Simulation summary

Task: estimate the PET-OMat-S (machine-learned potential) result for cubic Be₃Se₄Zn (#215).
Answer: volume per atom 18.9 Å³ per atom

Task: estimate the SOGGA result for CHf₂S MAX phase.
Answer: volume per atom 14.3 Å³ per atom

Q: What does MS2 give for MoTi2Al (Fm-3m)?
A: The volume per atom is 15.8 Å³ per atom.

Q: What does WC give for hexagonal CHfRuW (#187)?
A: The volume per atom is 13.7 Å³ per atom.

Task: estimate the r2SCAN meta-GGA result for monoclinic NbO₇Sn₂Ta (#8) (+3% uniaxial strain parallel to [001]).
Answer: volume per atom 14.3 Å³ per atom

Q: What does WC give for tetragonal PtSrTi (#129)?
A: The volume per atom is 24.1 Å³ per atom.

Task: estimate the HSE06 hybrid DFT result for tetragonal HfSc₃Zn₄ (#123).
Answer: volume per atom 18.6 Å³ per atom

Q: What does SOGGA11 give for NaAu (Cmcm)?
A: The volume per atom is 21.9 Å³ per atom.

Q: What does r2SCAN meta-GGA give for trigonal AlBNP (#156) (+0.75% (0001) biaxial strain)?
A: The volume per atom is 11.6 Å³ per atom.

Task: estimate the r2SCAN meta-GGA result for SrSnS3 (R-3c).
Answer: volume per atom 24.2 Å³ per atom

Q: What does HSE06 hybrid DFT give for rhombohedral Ag₃FrRb₂Sb₂ (#166)?
A: The volume per atom is 36.2 Å³ per atom.

Task: estimate the r2SCAN meta-GGA result for hexagonal PtSiTi (#186).
Answer: volume per atom 15.4 Å³ per atom

Task: estimate the HSE06 hybrid DFT result for orthorhombic CGe₂SiSn₄ (#38) (+0.8% uniaxial strain parallel to [100]).
Answer: volume per atom 25.0 Å³ per atom

Q: What does r2SCAN meta-GGA give for trigonal Cl₆InMgTl (#149)?
A: The volume per atom is 29.3 Å³ per atom.

Q: What does DFT (PBEsol) give for cubic Au₇Sn (#225)?
A: The volume per atom is 17.7 Å³ per atom.

Q: What does PET-MAD-S 1.6 (machine-learned potential) give for orthorhombic Cu₂Li₃ (#69)?
A: The volume per atom is 15.0 Å³ per atom.